DFT results

crystal  space group  method  result  measured
Na2(N3)Cl  R-3m  r²SCAN+rVV10  calculated density 2.02 g/cm^3; energy relative to competing phases 16 meV per atom; E_coh per atom 3.81 eV atom⁻¹  -
rhombohedral Ca₂ScNbO₆ (calcium scandium niobium oxide)  R3, rhombohedral  DFT (r2SCAN)  calculated density 4.18 g/cm^3; energy relative to competing phases 19 meV per atom; E_coh per atom 6.57 eV atom⁻¹  -
1T-MoS₂  -  r²SCAN+rVV10  calculated density 4.96 g/cm^3; energy relative to competing phases 293 meV per atom; E_coh per atom 4.75 eV atom⁻¹; DOS at EF 0.36 per eV per atom  MoS2 (P63/mmc): cohesive energy = 5.18 eV per atom; MoS2 (molybdenite, P63/mmc): density = 5.06 g/cm³
AlAs (aluminum arsenide)  -  DFT (r2SCAN)  calculated density 3.70 g/cm^3; energy relative to competing phases -626 meV per atom; E_coh per atom 3.86 eV atom⁻¹  density = 3.76 g/cm³ (zincblende), cohesive energy = 178 kcal/mol
cubic intermetallic ScTc  Pm3̄m, cubic  DFT (r2SCAN)  calculated density 7.02 g/cm^3; energy relative to competing phases 249 meV per atom; DOS at EF 1.33 per eV per atom  -
tetragonal intermetallic ZnIn₈Pb₂  P4/mmm, tetragonal  DFT (r2SCAN)  calculated density 7.88 g/cm^3; energy relative to competing phases 34 meV per atom; E_coh per atom 2.36 eV atom⁻¹; DOS at EF 0.42 per eV per atom  -
SrGd2ThAs4  P2/c  r²SCAN+rVV10  calculated density 7.15 g/cm^3; energy relative to competing phases 25 meV per atom; E_coh per atom 5.30 eV atom⁻¹  -
orthorhombic ScReB₄ (scandium rhenium boride)  Pbam, orthorhombic  DFT (r2SCAN)  calculated density 7.87 g/cm^3; energy relative to competing phases 77 meV per atom; E_coh per atom 6.68 eV atom⁻¹; DOS at EF 0.25 per eV per atom  -
tetragonal Ag₂BeSnTe₄ (silver beryllium tin telluride)  I4̄, tetragonal  DFT (r2SCAN)  calculated density 5.84 g/cm^3; E_coh per atom 2.98 eV atom⁻¹  -
triclinic ordered Zr₀.₇₅Ti₀.₂₅O₂  P1, triclinic  DFT (r2SCAN)  calculated density 5.43 g/cm^3; energy relative to competing phases 22 meV per atom; E_coh per atom 7.32 eV atom⁻¹  -
hexagonal intermetallic ScHfAl  P6₃/mmc, hexagonal  DFT (r2SCAN)  calculated density 6.81 g/cm^3; energy relative to competing phases 95 meV per atom; E_coh per atom 4.93 eV atom⁻¹; DOS at EF 0.80 per eV per atom  -
orthorhombic ZrTa₂C₂ (zirconium tantalum carbide)  Immm, orthorhombic  DFT (r2SCAN)  calculated density 11.36 g/cm^3; energy relative to competing phases 50 meV per atom; E_coh per atom 8.14 eV atom⁻¹; DOS at EF 0.29 per eV per atom  -
cubic ordered Mg₀.₂₅Hg₀.₇₅Te  P4̄3m, cubic  r²SCAN+rVV10  calculated density 6.86 g/cm^3; energy relative to competing phases 13 meV per atom; E_coh per atom 2.12 eV atom⁻¹  -
SiPN3  Pna21  DFT (r2SCAN)  calculated density 2.99 g/cm^3; energy relative to competing phases 13 meV per atom; E_coh per atom 5.28 eV atom⁻¹  -
Re8RuOs  Amm2  DFT (r2SCAN)  calculated density 20.38 g/cm^3; energy relative to competing phases 11 meV per atom; DOS at EF 0.77 per eV per atom  -
CsBaLaTe7  Cmcm  rev-vdW-DF2  calculated density 5.79 g/cm^3; energy relative to competing phases 81 meV per atom; DOS at EF 0.26 per eV per atom  -
rhombohedral B₂GaLaO₆  R3̄, rhombohedral  DFT (r2SCAN)  calculated density 4.93 g/cm^3; energy relative to competing phases 21 meV per atom; E_coh per atom 6.45 eV atom⁻¹  -
rhombohedral Be₂N (beryllium nitride)  R3̄m, rhombohedral  r²SCAN+D3  calculated density 2.17 g/cm^3; energy relative to competing phases 558 meV per atom; DOS at EF 0.21 per eV per atom  -
WTe7O24  R-3  DFT (r2SCAN)  calculated density 6.51 g/cm^3; energy relative to competing phases 6 meV per atom; E_coh per atom 3.97 eV atom⁻¹  -
BaMg2Bi2  P-3m1  r²SCAN+rVV10  calculated density 5.93 g/cm^3; energy relative to competing phases -98 meV per atom; E_coh per atom 2.98 eV atom⁻¹  density = 5.95 g/cm³ (Al2CaSi2 type, X-ray density)
orthorhombic Mg₂Nb₁₁Sb₃ (magnesium niobium antimonide)  Pmm2, orthorhombic  r²SCAN+rVV10  calculated density 8.10 g/cm^3; energy relative to competing phases 163 meV per atom; E_coh per atom 5.53 eV atom⁻¹; DOS at EF 0.96 per eV per atom  -
tetragonal BaSi₂ (barium silicide)  I4₁/amd, tetragonal  DFT (r2SCAN)  calculated density 4.15 g/cm^3; energy relative to competing phases 71 meV per atom; E_coh per atom 4.18 eV atom⁻¹; DOS at EF 0.33 per eV per atom  BaSi2 (orthorhombic BaSi2 type, Pnma): density = 3.68 g/cm³
orthorhombic CdInPS  Pmm2, orthorhombic  DFT (r2SCAN)  calculated density 4.69 g/cm^3; energy relative to competing phases 60 meV per atom; E_coh per atom 2.99 eV atom⁻¹  -
ScAlCO  P-3m1  r²SCAN+rVV10  calculated density 3.58 g/cm^3; energy relative to competing phases 39 meV per atom; E_coh per atom 6.55 eV atom⁻¹  -